r²SCAN+rVV10 run on Mg2Ag4Ga2OF13 [P1], close pair (remark: doubtful: the reference from which the result counts may be unsound) finished: pair association energy (negative favors association) = 0.314 eV
r2SCAN run on MgCoCrS4 [Imma, orthorhombic] finished: largest local spin magnetic moment μ_spin = 2.853 Bohr magnetons
r2SCAN run on PtNi2Ag3O6(010) slab [C2/m, monoclinic], thickness t = 9.0 Å finished: total magnetic moment per atom = 0.25 μB/atom
vdW-DF-cx run on AgZn2AlSe4 [I-42m], (100) surface, 11.5 Å film finished: E_vac − E_VBM = 5.54 eV
rVV10 run on CdSn7O8 [Amm2], neutral Sn vacancy (site 3 of 5), 32-atom cell, from the pure elements finished: ΔEf = 2.68 eV
r2SCAN run on Sc4PtIn3(110) slab [P4/mmm, tetragonal], thickness t = 9.1 Å finished: mean nearest-neighbor separation = 2.958 Å, distance between the top and bottom atomic planes of the slab = 7.057 Å, shortest nearest-neighbor distance = 2.629 Å
LDA run on Zr6CuGa2 [P31m], Sn substituting for Ga, 1 in 12 (remark: doubtful: it includes the strain energy of another functional's geometry) finished: ΔE_sub = -0.08 eV
optB88-vdW run on Sc2IrCo [Fm-3m, cubic] (remark: doubtful: it includes the strain energy of another functional's geometry) finished: formation energy from the elements = -0.83 eV atom⁻¹
rMS-RPBEl run on EuHgSnS4 [Ama2, orthorhombic] finished: DOS near EF (about ±0.4 eV) = 1.278 states/eV per atom, spin polarization near the Fermi level = 88.86 %, largest local spin magnetic moment μ_spin = 6.568 Bohr magnetons
PBEsol run on ordered CdS0.25Se0.5Te0.25 [I-42m, tetragonal] finished: formation energy from the elements = -0.53 eV atom⁻¹
r2SCAN run on MoCo3Si3Ge [P1, triclinic] finished: V/N = 12.1 Å³/atom
rev-vdW-DF2 run on La4ZnAl2 [R-3m, rhombohedral] finished: calculated VBM–CBM gap = 0.00 eV
r²SCAN+SOC run on YPd6Ga4 [P-6m2], Hg substituting for Ga (9-fold site), 1 in 12 (remark: doubtful: it includes the strain energy of another functional's geometry) finished: ΔE_sub = 1.86 eV
r2SCAN run on HfNi2Si2 [I4/mmm], Ca substituting for Hf, 1 in 5 finished: DOS near EF (about ±0.4 eV) = 0.544 states/eV per atom
HSE06 run on Ga7Te10 [R32, rhombohedral], Pb-for-Te substitution (site 1 of 5), 1 out of 20 (remark: doubtful: it includes the strain energy of another functional's geometry) finished: ΔE_sub = 2.06 eV
MACE-MPA-0 (machine-learned potential) run on Sr2ScO3Cl [P4/nmm] (remark: without LO-TO splitting) finished: highest Γ-point phonon frequency = 646 1/cm
PET-OMat-S (machine-learned potential) run on Hf3Pt2NiAl3 [P-62m, hexagonal] finished: C44 = 100.5 GPa, νH = 0.311, polycrystalline longitudinal elastic wave velocity vl = 4.535 km/s, polycrystalline shear wave velocity = 2.375 km/s, elastic Debye temperature θD = 307.7 K
PBEsol run on NbRh2Al3, thin film exposing the (110) face, film thickness ~8 Å, plane indexed on the ordered lattice, Cu replacing the outermost Al atoms finished: mean nearest-neighbor separation = 2.513 Å, height difference Δz between the highest and lowest atoms = 6.280 Å, nearest-neighbor distance between a substituted site and the rest of the film = 2.551 Å
r2SCAN run on Ba6Au2Al [Fmmm, orthorhombic] finished: DOS near EF (about ±0.2 eV) = 0.918 states/eV per atom
PBEsol+D3(BJ) run on At [Cmce, orthorhombic], nanosheet, 3L finished: EA = 5.09 eV
PBEsol run on ScPd4Au [Cmmm], (100) surface, 8.0 Å film finished: work function = 4.67 eV
TM run on ScAg2InO4(10-10) slab [P-3m1, trigonal], thickness t = 11.2 Å (remark: doubtful: it includes the strain energy of another functional's geometry) finished: surface formation energy = 0.92 J m-2
MS2 run on ordered Ga0.5Al0.5P0.5As0.5(11-20) slab [P3m1, trigonal], thickness t = 7.8 Å finished: EA = 3.86 eV
PBEsol run on ordered Sr0.5Ca0.5O [I41/amd, tetragonal] finished: GH = 67.31 GPa, polycrystalline Young's modulus (Hill) = 165.9 GPa, C11 = 200.2 GPa, C12 = 51.33 GPa, C13 = 53.98 GPa, C33 = 210.5 GPa
r2SCAN run on AlIn2B3P3Sb3 [P31m] finished: K0 = 82 GPa
HSE06 run on AgCd2InSe4 [I-42m], Au substituting for Ag, 1 in 4 finished: ΔE_sub = 0.65 eV
PBEsol run on Cs3MnO3 [P1, triclinic], Sr-for-Cs substitution (5-fold site), 1 out of 12 (remark: doubtful: it includes the strain energy of another functional's geometry) finished: ΔE_sub = -0.68 eV
PBEsol+D3 run on MgGa2Al2 [I4/mmm], (100) surface, 8.2 Å film finished: work function = 4.38 eV
SCAN+rVV10 run on ZrS [P4/nmm, tetragonal], Au-for-Zr substitution, 1 out of 16 finished: DOS near EF (about ±0.4 eV) = 0.514 states/eV per atom
HSE06 run on HfZrAg2, (110) film, about 7 Å thick, with Lu for the outermost Zr finished: work function = 4.05 eV
HSE06 run on CuNb2O6, (100) film, about 11 Å thick (on the ordered crystal's own axes) (remark: not the ground state) finished: EA = 4.08 eV
PBEsol run on Zr3Au2Zn4 [C2/m], (001) surface, 14.0 Å film finished: DOS near EF (about ±0.2 eV) = 0.623 states/eV per atom